With r2SCAN+rVV10, we obtain for the (210) facet of luzonite-type In0.25Ga0.75As (terminated by In (out of InGa), with As, half a layer of Ga and As beneath, from the bulk band edges) an ionization potential of 4.60 eV.